First-principles data

Ge4Se3S in Pm by r²SCAN+rVV10 => volume 23.0 Å³/atom
monoclinic N<sub>2</sub>TeZr<sub>2</sub> in P2<sub>1</sub>/m, #11 by r²SCAN+D4 => volume 18.3 Å³/atom